Experiment gives Cs2GeF6 (Fm-3m) a density of 4.1 g/cm³ (298 K). When Cs2GeF6 (P63mc) is calculated with GGA-PBE, the mass per unit volume is 4.05 g/cm^3, the energy relative to competing phases is 8 meV per atom and the cohesive energy per atom is 4.11 eV/atom. We ran r2SCAN+rVV10 on RbAu3Te2 (P-3m1) and found that its volume is 31.9 A^3/atom. When OsP3 (P-1) is calculated with HSE, the calculated min. direct gap is 2.00 eV. We ran G0W0@HSE06 with spin-orbit coupling on PdBrCl (P21/c) (start: HSE06) and found that its calculated electronic band gap is 2.64 eV.